Computed values

formula & system & theory & remark & ΔE$_{seg}$ (reference: same defect in bulk Si, < 0 favors segregation) [eV] \\
\hline
diffusion of the As interstitial or interstitialcy along the Σ5 (210)[001] symmetric tilt grain boundary in diamond-cubic Si & q = 0 & DFT-r2SCAN & not checked against measurements & -1.77 \\